Compound & Space group & Theory & (ρλ)_max (worst transport axis) [×10⁻¹⁶ Ω m²] \\
\hline
Ba4InP4 & No. 137 & r2SCAN+rVV10 & 38.8 \\
Mg2Ir2Zn & Immm & r²SCAN & 52.5 \\